Simulation summary

amorphous Ga2O3 (a-Ga2O3), Ga atom (bonded to 4 O at 1.82 to 1.90 Å), quenched structure 5, no defects
functional: r2SCAN
remark: such values missed their lab check; a learned potential made the glass
NQCC C_Q for Ga-71: 10.9 MHz
η (EFG): 0.74

amorphous In-Ga oxide (In:Ga = 1:5), Ga atom (bonded to 4 O at 1.82 to 1.87 Å) (the highest in coupling of 3 such), defect-free, quenched sample 4
functional: r2SCAN
remark: such values missed their lab check; a learned potential made the glass
NQCC C_Q for Ga-71: 18.8 MHz
η (EFG): 0.36

amorphous ternary oxide containing gallium and zinc in a mole ratio of 1 to 1, Ga atom (bonded to 4 O; 3.94 Å from the defect) at an O vacancy holding one H (charge -1; as H on metal; the missing O was bonded to 1 Ga and 2 Zn; nearest metals Zn at 1.5 Å, Zn at 2.1 Å, Ga at 2.7 Å, Ga at 2.9 Å and Ga at 3.4 Å)
functional: LAK on r2SCAN geometries
remark: such values missed their lab check; a learned potential made the glass; metals trap two of the electrons
NQCC C_Q for Ga-71: 15.1 MHz

amorphous ternary oxide containing gallium and zinc in a mole ratio of 2 to 1, Ga atom (bonded to 4 O; 3.36 Å from the defect) at an O vacancy holding one H (charge +1; as H on metal; the missing O was bonded to 2 Ga and 1 Zn; nearest metals Ga at 2.1 Å, Zn at 2.4 Å, Ga at 2.5 Å, Ga at 2.6 Å and Zn at 3.2 Å)
functional: LAK on r2SCAN geometries
remark: such values missed their lab check; a learned potential made the glass
NQCC C_Q for Ga-71: -14.2 MHz

amorphous ternary oxide containing indium and gallium in a mole ratio of 1 to 2, Ga atom (bonded to 5 O; 3.07 Å from the defect) at interstitial H (charge -1; as H on metal; nearest metals Ga at 1.6 Å, Ga at 2.2 Å, Ga at 2.6 Å, In at 2.8 Å and Ga at 3.1 Å)
functional: r2SCAN
remark: such values missed their lab check; a learned potential made the glass; usually not the lowest form at this charge
NQCC C_Q for Ga-71: -14.9 MHz
η (EFG): 0.61

amorphous ternary oxide containing gallium and zinc in a mole ratio of 5 to 1, Ga atom (neighbours O at 1.82, 1.86 and 1.88 Å; H at 1.55 Å; nearest metal Ga at 3.14 Å; 1.55 Å from the defect) at an O vacancy holding one H (charge +1; as H on metal; the missing O was bonded to 3 Ga; nearest metals Ga at 1.8 Å, Ga at 2.3 Å, Ga at 3.1 Å, Zn at 3.1 Å and Ga at 3.5 Å)
functional: r2SCAN
remark: such values missed their lab check; a learned potential made the glass
NQCC C_Q for Ga-71: -24.4 MHz
η (EFG): 0.18

amorphous In-Ga-Zn oxide (In:Ga:Zn = 2:3:1), Ga atom (bonded to 4 O; to 5 O without the defect; 3.66 Å from the defect) at interstitial H (charge +1; as a hydroxyl; nearest metals Ga at 2.3 Å, In at 2.6 Å, In at 2.7 Å, In at 2.9 Å and In at 2.9 Å)
functional: r2SCAN
remark: such values missed their lab check; a learned potential made the glass
NQCC C_Q for Ga-71: 19.7 MHz
η (EFG): 0.78

a-InGaZnO (In:Ga:Zn = 1:4:1), Ga atom (bonded to 5 O; 3.90 Å from the defect) at an O vacancy (charge 0; the missing O was bonded to 1 In, 2 Ga and 1 Zn; nearest metals Ga at 1.5 Å, Zn at 1.8 Å, In at 2.3 Å, Ga at 2.8 Å and Zn at 3.1 Å)
functional: r2SCAN
remark: such values missed their lab check; a learned potential made the glass
NQCC C_Q for Ga-71: -21.2 MHz
η (EFG): 0.69

amorphous ternary oxide containing indium and gallium in a mole ratio of 2 to 1, Ga atom (bonded to 5 O; 3.75 Å from the defect) at an O vacancy with one H 2.6 Å away (charge -1; as H on metal; the missing O was bonded to 2 In and 1 Ga; the metals nearest to the vacant site are In at 1.4 Å, In at 1.9 Å, Ga at 2.2 Å, In at 3.4 Å and In at 3.4 Å)
functional: LAK on r2SCAN geometries
remark: such values missed their lab check; a learned potential made the glass; metals trap two of the electrons, and in HSE06 such forms are almost never as stable as charge +1
NQCC C_Q for Ga-71: 27.3 MHz